First-principles data

| crystal | symmetry | system | functional | result | experiment |
|---|---|---|---|---|---|
| WTaSe2Te2 | P-6m2 | +0.8% [1-100] uniaxial strain | rev-vdW-DF2 | DOS within ~0.2 eV of EF 0.547 states/eV per atom; strain-induced change in total energy 0.542 meV/atom; stress along the uniaxial loading direction (positive for tension) 1.048 GPa | - |
| Na2NiAlF7 weberite | - | - | r2SCAN | magnetization M 0.18 Bohr magnetons per atom | saturation moment per atom = 0.0136 μB (spontaneous moment, extrapolated to 0 K, magnetisation) |
| LiAlO2 | P41212 | +1.6% biaxial strain in the (001) plane, other dimensions held | rigid-ion Morse (force field) | strain-induced change in total energy 3.669 meV/atom; average of the two in-plane principal stresses (tension taken as positive) 3.556 GPa | - |
| barium aluminum tantalate | P4/mmm | [100], [001] shear strain component = +5.4% | HSE06@PBE | theoretical VBM–CBM gap 2.79 eV | - |